Computed values

We ran a mean-field microkinetic model on r2SCAN+rVV10//rev-vdW-DF2 (worse than guessing on published processes) on thermal ALD of CoSi on Co/Si-terminated CoSi(100) using Co(acac)2 followed by SiH$_{2}$I$_{2}$ (doses: 10 Pa for 2 s then 100 Pa for 10 s, with 5 s purges, acac: acetylacetonate) (remark: this model missed its lab check; growth from the precursor alone may be false; the model has no sink for the precursor's carbon, so any that stays limits growth; some by-products' volatility is assumed; the precursor may be bound too weakly, as this method favours another spin; the slab's lower magnetic state isn't used; no growth of CoSi, with solid SiC favoured; that may be false, as this functional puts deposition too far uphill) and found that its net GPC (Co, 200 °C) is 0.00 atoms/nm², its net GPC (Si, 200 °C) is 0.00 atoms/nm², its net GPC (Co, 300 °C) is 0.00 atoms/nm², its net GPC (Si, 300 °C) is 0.00 atoms/nm², its net GPC (Co, 400 °C) is 0.046 atoms/nm² and its net GPC (Si, 400 °C) is 0.093 atoms/nm².